Calculated properties

Q: What does r2SCAN give for monoclinic ordered K0.25Na0.25Li0.5BeSb in C2/m?
A: The me* is 0.40 m_0.

Q: What does PBEsol give for monoclinic Ag4ZrTe3S in Cm?
A: The me* is 0.41 m_0.

Task: estimate the r2SCAN result for rhombohedral CaTlSeCl in R3m.
Answer: me* 1.15 m_0

Q: What does PBEsol give for monoclinic Mg2SrWO6 in C2/m?
A: The me* is 0.90 m_0.

Q: What does PBEsol give for monoclinic HgGaAlTe2Se2 in C2 (remark: doubtful)?
A: The me* is 0.13 m_0.

Q: What does LDA give for monoclinic HfZrSnS6 in Cm?
A: The me* is 0.57 m_0.

Q: What does r2SCAN give for tetragonal ordered Ge0.5Si0.5S2 in I-4?
A: The me* is 0.94 m_0.

Q: What does optB88-vdW give for tetragonal Rb2CaMgSb2 in P-4m2?
A: The me* is 0.15 m_0.

Q: What does PBEsol give for rhombohedral Ca2CdWO6 in R3?
A: The me* is 1.13 m_0.

Task: estimate the WC result for tetragonal MgAg2SiS4 in I-4.
Answer: me* 0.21 m_0

Q: What does SCAN give for NaNbTe2 in P-6m2?
A: The me* is 0.49 m_0.

Task: estimate the r2SCAN result for tetragonal CsNaCdS2 in I-4m2.
Answer: me* 0.28 m_0

Q: What does r2SCAN give for half-Heusler TaIrSn?
A: The me* is 0.29 m_0.

Q: What does PBEsol give for tetragonal ordered In0.25Al0.25Ga0.5Sb in I-4 (remark: doubtful: the gap is so narrow that the bands may be inverted)?
A: The me* is 0.02 m_0.

Task: estimate the r2SCAN+D3(BJ) result for trigonal Sc2H2FBr3 in P3m1.
Answer: me* 3.19 m_0

Task: estimate the r2SCAN+rVV10 result for monoclinic CdPb2I6 in C2/m.
Answer: me* 0.41 m_0

Task: estimate the PBEsol result for monoclinic Ba2SiS4 in P2_1/m.
Answer: me* 0.90 m_0

Task: estimate the PBEsol result for trigonal KIrS2 in P-3m1.
Answer: me* 0.43 m_0

Q: What does r2SCAN give for triclinic ordered Mg0.5Cd0.5Se0.5Te0.25S0.25 in P1?
A: The me* is 0.19 m_0.

Task: estimate the PBEsol result for orthorhombic RbBeBr3 in Cmc2_1.
Answer: me* 0.35 m_0

Q: What does LDA+U give for cubic K2TiTeO6 in Fm-3m?
A: The me* is 0.45 m_0.

Task: estimate the PBEsol result for rhombohedral PbZnSeTe in R3m.
Answer: me* 0.46 m_0

Task: estimate the PBEsol result for tetragonal AgAl3As2Te2 in P-4m2.
Answer: me* 0.38 m_0

Q: What does PBEsol give for trigonal HfTi2SnC4 in P3m1?
A: The me* is 0.61 m_0.

Task: estimate the LDA result for rhombohedral LiN3 in R-3m.
Answer: me* 1.45 m_0

Task: estimate the TASK result for MgCdZn2Te4 in R3m.
Answer: me* 0.17 m_0

Q: What does r2SCAN+D3(BJ)-ATM give for orthorhombic ordered In0.8Ga0.2N in Immm?
A: The me* is 0.10 m_0.

Q: What does r2SCAN give for triclinic ordered GeAl0.5Ga1.5O4 in P1?
A: The me* is 1.32 m_0.

Task: estimate the r2SCAN result for tetragonal Ca2AgGaTe4 in I-42m.
Answer: me* 0.22 m_0

Task: estimate the GLLB-SC result for MgHg3S4 in P3m1.
Answer: me* 0.09 m_0

Q: What does SOGGA give for tetragonal Sr2ScTaO6 in P4/mmm?
A: The me* is 0.56 m_0.

Task: estimate the TASK result for monoclinic ordered In0.5Ga0.5S0.5Te0.5 in Pm.
Answer: me* 0.31 m_0